{"compound": "Hg3Zn3SSe5", "space_group": "P3m1", "system": "+1.2% biaxial strain in the (0001) plane", "method": "GAM", "volume [Å³/atom]": 28}
{"compound": "ordered Cd0.25Hg0.25Zn0.5S", "space_group": "No. 6", "method": "PBEsol", "ρ [g/cm^3]": 5.407, "mean nearest-neighbour distance [Å]": 2.369, "lattice parameter a [Å]": 5.604, "unit-cell edge length b [Å]": 3.937, "c-axis lattice parameter [Å]": 7.964, "angle between the a and c axes of the conventional cell [degrees]": 90.08}
{"compound": "VHf2TiO8", "space_group": "No. 21", "system": "+2% biaxial strain parallel to (100)", "method": "HSE12", "maximum atom-resolved spin moment [μ_B]": 0.885}
{"compound": "Sn3Ag2Ba", "space_group": "No. 191", "method": "r2SCAN", "ΔEf [eV per atom]": -0.3}
{"compound": "PdNbSi", "space_group": "No. 62", "system": "+2% biaxial strain parallel to (001)", "method": "r2SCAN", "DOS within ~0.4 eV of EF [states/eV per atom]": 0.522, "E(ε) − E(0) [meV/atom]": 11.88, "mean in-plane normal stress in the tension-positive convention [GPa]": 6.249}
{"compound": "In2Cu2Rh4BC", "space_group": "No. 139", "system": "+2.25% [110]/[001] shear strain", "method": "PBEsol", "DOS within ~0.2 eV of EF [states/eV per atom]": 0.325, "E(ε) − E(0) [meV/atom]": 0.576, "τ_shear [GPa]": 0.658}
{"compound": "HgAg2SiSSe3", "space_group": "No. 8", "method": "r2SCAN+D3(BJ)", "electron effective mass m* [m₀]": 0.11}
{"compound": "V3GaC", "space_group": "Cmcm", "system": "at 1.5 GPa", "method": "optB88-vdW", "DOS within ~0.2 eV of EF [states/eV per atom]": 0.625}
{"compound": "Ta3Ni", "space_group": "Pm-3n", "system": "on the lattice of Ta3Pd", "method": "AM05", "DOS within ~0.2 eV of EF [states/eV per atom]": 1.023, "maximum atom-resolved spin moment [μ_B]": 0.000}
{"compound": "AgAuF5", "space_group": "No. 2", "method": "r2SCAN", "ΔEf [eV per atom]": -1.3}
{"compound": "CoRu3TaTi3", "space_group": "No. 99", "method": "PBEsol+DMFT", "theoretical Eg [eV]": 0.0}
{"compound": "SnIn4Te4", "space_group": "No. 205", "method": "PET-MAD-S 1.6 (machine-learned potential)", "remark": "without LO-TO splitting", "highest phonon wavenumber at q = 0 (without LO–TO splitting) [1/cm]": 187}
{"compound": "Bi2MnPb3O9", "space_group": "No. 164", "system": "lattice parameters set to Ba3MnBi2O9 values", "method": "PBEsol+DMFT", "largest local d moment surviving at long times in the paramagnet [μ_B]": 3.242, "largest instantaneous d-shell magnetic moment [μ_B]": 3.434}
{"compound": "Pd3Mo", "space_group": "No. 194", "method": "PBEsol", "volume [Å³/atom]": 15}
{"compound": "Al4SnSb2Se", "space_group": "I-42m", "method": "MACE-MPA-0 (machine-learned potential)", "lowest zone-centre optic mode frequency (negative when imaginary) [1/cm]": 67.21}
{"compound": "ZrO2", "space_group": "No. 62", "system": "under 3 GPa pressure", "method": "PBEsol", "electron effective mass m* [m₀]": 0.72}
{"compound": "BiPd12Mn2Sb", "space_group": "No. 139", "system": "FM spin arrangement", "method": "r2SCAN", "lattice parameter a [Å]": 5.656, "c-axis lattice parameter [Å]": 15.85, "ρ [g/cm^3]": 11.25, "mean nearest-neighbour distance [Å]": 2.782}
{"compound": "C8H12S4", "space_group": "P-1", "system": "at 1.5 GPa", "method": "HSE06+D3", "longest S–neighbour distance in the first coordination sphere [Å]": 1.608, "(V − V0)/V0 [%]": -11.47}
{"compound": "Al2CuCoIr2Ti2", "space_group": "No. 115", "system": "uud spin arrangement", "method": "HISS", "theoretical Eg [eV]": 0.0}
{"compound": "Mo3VS2Se6", "space_group": "Pm", "system": "+1.2% biaxial strain in the (001) plane", "method": "r2SCAN+D3(BJ)", "DOS within ~0.4 eV of EF [states/eV per atom]": 0.299, "E(ε) − E(0) [meV/atom]": 3.518, "mean in-plane normal stress in the tension-positive convention [GPa]": 2.589}
{"compound": "IrCo3Ag4Te8", "space_group": "No. 166", "system": "-1% biaxial strain parallel to (0001)", "method": "PBEsol+DMFT", "largest local d moment surviving at long times in the paramagnet [μ_B]": 0.159, "largest instantaneous d-shell magnetic moment [μ_B]": 1.312, "effective mass enhancement": 1.166}
{"compound": "V2Zr2C3N", "space_group": "No. 166", "method": "PBEsol", "bulk elastic modulus [GPa]": 276}
{"compound": "NbPb2O4", "space_group": "No. 139", "method": "PBEsol", "ΔEf [eV per atom]": -1.7}
{"compound": "BiAlF6", "space_group": "R-3", "method": "TASK", "electron effective mass m* [m₀]": 1.24}